At the DFT-r2SCAN level, the (100) surface of V3B4 in Immm (5.9 Å film) (remark: doubtful: it includes the strain energy of another functional's geometry) shows a surface energy σ of 3.9 J m-2.

According to DFT-PBEsol, a (001)-oriented B20 cobalt monosilicide surface (d_slab = 8.9 Å) (remark: doubtful: it includes the strain energy of another functional's geometry) has a surface energy σ of 2.3 J m-2.

At the PET-MAD-S 1.6 (machine-learned potential) level, a (0001)-oriented lanthana surface in P-3m1 (d_slab = 5.9 Å) shows a surface energy σ of 0.8 J m-2.

At the PET-OMat-S (machine-learned potential) level, a (001)-oriented platinum digermanide surface in Pnnm (d_slab = 4.4 Å) shows a surface energy σ of 0.9 J m-2.

At the AM05 level, a (010)-oriented TiTaSi4 surface in Amm2 (d_slab = 3.6 Å) (remark: doubtful: it includes the strain energy of another functional's geometry) shows a surface energy σ of 2.3 J m-2.

According to DFT-PBEsol, a (100)-oriented niobium diarsenide surface in C2/m (d_slab = 8.2 Å) (remark: doubtful: it includes the strain energy of another functional's geometry) has a surface energy σ of 1.6 J m-2.

At the DFT-PBE level, a (111)-oriented bcc niobium metal surface (d_slab = 6.7 Å) (remark: doubtful: it includes the strain energy of another functional's geometry) shows a surface energy σ of 2.4 J m-2. Measurements on Nb (Im-3m) find a mean surface energy of 2.1 J/m² (high temperature, near melting point).

According to DFT-PBEsol, the (110) surface of TaNbC2 in P4/mmm (8.9 Å film) has a surface energy σ of 1.8 J m-2.

At the DFT-PBE level, the (110) surface of HfZrZn2 in P4mm (6.5 Å film) shows a surface energy σ of 1.5 J m-2.

According to PET-OMAD-S (machine-learned potential), a (100)-oriented InGa4P5 surface in Imm2 (d_slab = 7.9 Å) has a surface energy σ of 0.8 J m-2.

At the DFT-PBEsol level, a (100)-oriented W2Mo3 surface in C2/m (d_slab = 10.5 Å) shows a surface energy σ of 3.6 J m-2.

At the DFT-PBEsol level, the (001) surface of rock-salt ZrN in Fm-3m (11.4 Å film) shows a surface energy σ of 1.6 J m-2.

According to PET-MAD-S 1.6 (machine-learned potential), a (11-20)-oriented Sn3CGe2 surface in P3m1 (d_slab = 4.1 Å) has a surface energy σ of 0.6 J m-2.

At the r2SCAN+rVV10 level, a (100)-oriented zirconium titanate surface in Pmma (d_slab = 5.8 Å) shows a surface energy σ of 1.1 J m-2.

According to DFT-PBEsol, the (11-20) surface of PdTe2 in P-3m1 (4.0 Å film) has a surface energy σ of 0.6 J m-2.

At the DFT-PBE level, a (001)-oriented orthorhombic dinickel germanide surface (d_slab = 10.9 Å) shows a surface energy σ of 1.5 J m-2.

At the PBE+D4 level, a (11-20)-oriented CdZnO2 surface in P3m1 (d_slab = 3.4 Å) (remark: doubtful: it includes the strain energy of another functional's geometry) shows a surface energy σ of 0.8 J m-2.

At the MEAM (force field) level, a (10-10)-oriented iron palladium surface in P6_3/mmc (d_slab = 9.2 Å) shows a surface energy σ of 1.8 J m-2.

At the DFT-r2SCAN level, a (100)-oriented orthorhombic bismuth(III) selenide surface in Pnma (d_slab = 17.5 Å) (remark: doubtful: it includes the strain energy of another functional's geometry) shows a surface energy σ of 0.1 J m-2.

At the RPBE level, the (010) surface of BaNCSCl in P21/m (6.9 Å film) (remark: doubtful: it includes the strain energy of another functional's geometry) shows a surface energy σ of 0.2 J m-2.

At the PET-OMat-S+D3(BJ) (machine-learned potential) level, a (110)-oriented monoclinic indium germanate surface (d_slab = 5.3 Å) shows a surface energy σ of 1.0 J m-2.

At the MACE-MPA-0 (machine-learned potential) level, a (010)-oriented nickel monophosphide surface in Pbca (d_slab = 3.4 Å) shows a surface energy σ of 0.7 J m-2.

At the DFT-PBE level, the (110) surface of CsCl-type RuSi in Pm-3m (8.3 Å film) shows a surface energy σ of 1.6 J m-2.

At the DFT (LDA) level, the (110) surface of ZrTiSi4 in F222 (8.5 Å film) (remark: doubtful: it includes the strain energy of another functional's geometry) shows a surface energy σ of 2.3 J m-2.